Computed values

1. CoNi3Cu2 in P3m1: EAM (force field) isotropic shear modulus μ (Hill approximation) 72.27 GPa, Young's modulus (Voigt–Reuss–Hill average) 186.9 GPa, c11 276.2 GPa, c12 104.0 GPa, c13 78.47 GPa, c33 282.1 GPa
2. Sn3Pb3S2Te4 in No. 6: MACE-MPA-0 (machine-learned potential) isotropic shear modulus μ (Hill approximation) 13.28 GPa, Young's modulus (Voigt–Reuss–Hill average) 34.87 GPa, Poisson's ratio (Voigt–Reuss–Hill average) 0.313, polycrystalline longitudinal sound velocity 2.691 km s⁻¹, aggregate shear-wave velocity VS 1.404 km s⁻¹, θD^el 147.5 K